Within DFT (r2SCAN), monoclinic La2Bi4O9 (C2) is found to have an ε(0) of 40.
Within r2SCAN+U and HSE06, tetragonal CaCrF4 (I4/mcm) is found to have an ε(0) of 7.
Sr4BiSbO (I4mm) was studied in r2SCAN and r2SCAN+rVV10, where its ε(0) equals 18.
Within PBEsol+U, Y2Mn2O7 (Fd-3m) is found to have an ε(0) of 20.
monoclinic Sr2BiCrO6 (C2/m) was studied in r2SCAN+U and HSE06, where its ε(0) equals 18.
Within r2SCAN and r2SCAN+rVV10, monoclinic As2S3O12 (P21/c) is found to have an ε(0) of 8.
monoclinic Mg2MnN2 (C2/m) was studied in r2SCAN and HSE06, where its ε(0) equals 21.
orthorhombic Ga2GeO5 (Pnnm) was studied in DFT (r2SCAN), where its ε(0) equals 9.